Computed values

formula	space group	system	theory	result
Nb3Zn	Pm-3n	-	r2SCAN meta-GGA	crystallographic density D_x 8.383 g/cm^3; mean NN distance 2.649 Å; a-axis lattice constant 5.146 Å; average distance from Nb to its 14 nearest neighbors 2.990 Å
TiVB2	Pmc2_1	m/n superlattice, m = 2, n = 2	PET-MAD-S 1.6 (machine-learned potential)	formation energy -0.9 eV/atom